DFT results

Nb3Au (space group P4/mmm), Cd substituting for Au, 1 in 8 / PBEsol / substitution energy 0.8 eV
KLi₂Sb (space group No. 160), Sn-on-Sb substitution (Sn_Sb), 1/8 substitution / HSE06 / calculated widest DOS gap near the Fermi level E_F 0.497 eV / calculated energy gap between occupied and unoccupied states 0.000 eV
La4SbTe7 (space group P-4m2), neutral La vacancy (next to 9 Te), 24-atom cell, from the pure elements / r2SCAN / formation energy E_f 6.2 eV
V₃N₂ (space group No. 167), neutral N vacancy (Vac_N), 40-atom cell, V-rich growth conditions / PBEsol / formation energy E_f -0.3 eV
PdHgRh₂O₆ (space group No. 65) / r2SCAN / DOS near E_F (about ±0.4 eV) 0.626 states/eV per atom
Sr₂Pt₄Zn₃Al (space group No. 115), neutral antisite Zn on the Pt sublattice (Zn_Pt) (site 1 of 3), 40-atom simulation cell / WC / DOS near E_F (about ±0.4 eV) 0.385 states/eV per atom
ordered PtS₀.₆SeTe₀.₄ (space group No. 156), Bi-on-Se substitution (Bi_Se) (site 5 of 5), doped with 20% bismuth / HSE06+D3(BJ) / DOS near E_F (about ±0.4 eV) 0.178 states/eV per atom
Ti₂V₂C₃ (space group No. 12), (010) facet, film 4.5 angstroms in thickness / r2SCAN / vacuum work function 3.5 eV
Bi4SeS2 (space group R-3m), neutral S-on-Se antisite, 28-atom cell / rMGGAC / DOS near E_F (about ±0.4 eV) 0.158 states/eV per atom
Pt6Cu5Al (space group Cmmm), (010) surface, 5.9 Å film / MACE-MPA-0 (machine-learned potential) / surface energy σ 1.6 J/m^2
ordered In₀.₈Ga₀.₂Te₀.₈Se₀.₂ (space group No. 44), neutral antisite In on the Te sublattice (In_Te) (site 2 of 4), 30-site supercell, all Δμ = 0 relative to the elemental phases / r2SCAN / formation energy E_f 0.4 eV
CaAg2ZnF8 (space group C2/m), neutral Cu interstitial, 24-atom cell / r2SCAN+D3(BJ) / DOS near E_F (about ±0.4 eV) 0.236 states/eV per atom / spin polarization near the Fermi level -70.38 % / net μ_spin per cell 3 μ_B / largest on-site spin moment 0.765 μ_B
D022 TiAl3 (space group I4/mmm), Hg substituting for Al (site 1 of 2), 1 in 27 / HSE06 (remark: doubtful: it includes the strain energy of another functional's geometry) / substitution energy 1.4 eV
BaIr₂BP (space group No. 107) / PBEsol / DOS near E_F (about ±0.4 eV) 0.274 states/eV per atom
Ni₂AgIn (space group No. 164), (101̄0) facet, film 14.6 angstroms in thickness / PBEsol / vacuum work function 4.3 eV
Ca₂IrO₄ (space group No. 65) / MS-B86bl / DOS near E_F (about ±0.4 eV) 0.405 states/eV per atom